Cd1 Pb1 Se1 Te1 in Amm2, orthorhombic / PBE+D3(BJ) / V/N 29.1 A^3/atom
Co3 Cu5 in P-6m2, hexagonal, under 8 GPa / GGA-PBE / calculated bandgap 0.00 eV
hcp titanium, biaxially strained by -2.4% in the (10-10) plane / rev-vdW-DF2 / D(E) averaged from about 0.2 eV below to about 0.2 eV above E_F 1.113 states/eV per atom / average v_F 2.560 10⁵ m/s
N2 Ru1 Zr1 in P4/mmm, tetragonal, constrained to the ZrCrN2 lattice / r²SCAN / calculated bandgap 0.00 eV